Computed values

According to r2SCAN, K2PdS2 (Immm) has an energy change ΔE on giving off solid S of 1.61 eV per atom and a mass of sulfur liberated in step 1 relative to initial sample mass of 12.9 %.
At the rev-vdW-DF2 level, K2ZrS3 (P21/m) shows an energy change ΔE on giving off solid S of 2.47 eV per atom and a mass of sulfur liberated in step 1 relative to initial sample mass of 6.0 %.